First-principles data

We ran r2SCAN+rVV10 on the etch step (*Si)2(*SiH)SnH + HCl(g) → (*Si)(*SiH)SnHCl + *SiH (HCl breaking the Sn-Si back bond; Sn in place of the reacting Si atom) on dimerized Si(100)-(2×1) with one terminal Si-H bond per dimer atom (in-plane cell area of 1.18 nm²) and found that its vibrational zero-point correction to ΔE_ads of the unreacted molecule is 0.03 eV and its change in zero-point energy from the separated reactants to the product is 0.05 eV. We ran r2SCAN+rVV10 on the etch step (*Ge)2(*GeF)GeF + Br2(g) → (*Ge)2GeBrF + *GeBrF (Br2 breaking the Ge-Ge dimer bond) on dimerized Ge(100)-(2×1) with one terminal Ge-F bond per dimer atom (in-plane cell area of 1.28 nm²) and found that its vibrational zero-point correction to ΔE_ads of the unreacted molecule is 0.01 eV and its change in zero-point energy from the separated reactants to the product is 0.02 eV. When the reaction OH* + H2S → SH* + H2O (surface group's replacement) on hydroxylated bixbyite In2O3(111) with 3.4×10¹⁴ cm⁻² bridging OH groups (surface supercell of 1.78 nm²) is calculated with r2SCAN+rVV10, the zero-point vibrational contribution to ΔE_ads in the pre-reaction state is 0.08 eV. We ran r2SCAN+rVV10 on the reaction Zr(NMe2)4 → Zr(NMe2)3* + NMe2* (dissociative adsorption) on unpassivated monoclinic HfO2(-111) surface (surface supercell of 1.31 nm²) and found that its zero-point vibrational contribution to ΔE_ads in the pre-reaction state is -0.01 eV. When the reaction O-TaCl2(OH)2* + H2O → O-TaCl(OH)3* + HCl (co-reactant's ligand exchange; following O-H* + TaCl5 → O-TaCl4* + HCl and then O-TaCl4* + H2O → O-TaCl3(OH)* + HCl and then O-TaCl3(OH)* + H2O → O-TaCl2(OH)2* + HCl; the grafted Ta is bonded to one O and one OH of the surface) on low-cristobalite SiO2(101) carrying 4.9 single (Q³) SiOH groups per 100 Å² (simulation cell of area 1.63 nm²) is calculated with r2SCAN+rVV10, the ΔZPE_ads (pre-reaction state) is 0.12 eV and the vibrational zero-point energy of the separated products relative to the separated reactants is -0.07 eV. When the reaction In(CH3)3(g) → In(CH3)2* + CH3* (dissociative adsorption; In(CH3)2 goes to the As atom and CH3 to the Ga atom) at two top atoms that face each other across a trough (bare Ga and bare As) on clean GaAs (110) (surface supercell of 1.35 nm²) is calculated with r2SCAN+rVV10, the zero-point vibrational contribution to ΔE_ads in the pre-reaction state is 0.00 eV and the zero-point vibrational energy (ZPVE) correction to the reaction energy of the product relative to the separated reactants is 0.03 eV. When the reaction TiCl4 → TiCl3* + Cl* (dissociative adsorption) on uncovered Nb(110) surface (surface supercell of 1.23 nm²) is calculated with r2SCAN+rVV10 (remark: a more strongly bound state lies off this path), the zero-point vibrational contribution to ΔE_ads in the pre-reaction state is 0.01 eV. We ran r2SCAN+rVV10 on the ligand transfer O* + COCl2 → O-COCl* + Cl*, which hands Cl to a top Al atom (originally bonded to 3 O) on bare amorphous Al2O3 (1.11 nm² cell) (remark: one patch of a glass that a learned potential made) and found that its change in zero-point energy on adsorption, before reaction is 0.05 eV.